Computed values

Task: estimate the r2SCAN+D3(BJ)-ATM result for the (010) Ba₆NO₃F₂ surface (C2/m) (17.6 Å film).
Answer: density of states within about 0.2 eV of the Fermi energy 0.259 states/eV per atom

Task: estimate the r2SCAN result for BaPd₂P₄ (I4/mmm).
Answer: density of states within about 0.4 eV of the Fermi energy 0.261 states/eV per atom

Q: What does PBEsol give for Sc3AgAu2Al3 (P31c)?
A: The density of states within about 0.4 eV of the Fermi energy is 0.413 states/eV per atom.

Task: estimate the HSE06 result for the (112̄0) Hg₂ZnSe₃ surface (P3m1) (10.5 Å film).
Answer: computed direct gap Eg,dir 1.426 eV

Task: estimate the LDA result for the (112̄0) ordered Mg₀.₂₅Hg₀.₂₅Zn₀.₅S surface (R3m) (9.8 Å film).
Answer: computed direct gap Eg,dir 1.859 eV

Q: What does LDA give for the (101) Ti₅AlSn₂ surface (I4/mcm) (11.5 Å film) (remark: doubtful: it includes the strain energy of another functional's geometry)?
A: The surface energy σ is 1.9 J/m^2.

Task: estimate the HSE06 result for a neutral Ge-on-Au antisite (4-fold site) in Ba2Au3Ga4Ge (P-4m2) (30-atom cell, from the pure elements) (remark: doubtful: it includes the strain energy of another functional's geometry).
Answer: defect formation enthalpy ΔHf 0.2 eV

Task: estimate the HSE06 result for the (100) SrLaAgSe₃ surface (P2₁/m) (15.3 Å film).
Answer: ionization potential 5.8 eV